* SrPdAuAs₂ (strontium palladium gold arsenide) (space group P4/nmm), (100) slab, 8.9 Å thick: DFT-r2SCAN mean nearest-neighbour (NN) spacing 2.664 Å, distance between the top and bottom atomic planes of the slab 6.976 Å, shortest interatomic contact 2.444 Å
* Pt₃Sb₂ (platinum antimonide) (space group Ibam), (110) slab, 11.1 Å thick: DFT-r2SCAN mean nearest-neighbour (NN) spacing 2.594 Å, distance between the top and bottom atomic planes of the slab 10.13 Å, shortest interatomic contact 2.542 Å
* Mg₅Bi intermetallic, (101̄0)-cut slab, t_film ≈ 8 Å, surface ∥ parent {11-20}_hex, Al replacing the outermost Mg: DFT-PBEsol mean nearest-neighbour (NN) spacing 2.904 Å, vertical distance between the top and bottom atoms 6.732 Å, substituent–host NN distance in the slab 2.814 Å
* Co4Pd2Ni (space group R3m), (11-20) surface, 6.4 Å film: DFT-PBEsol mean nearest-neighbour (NN) spacing 2.379 Å, distance between the top and bottom atomic planes of the slab 5.533 Å, shortest interatomic contact 2.276 Å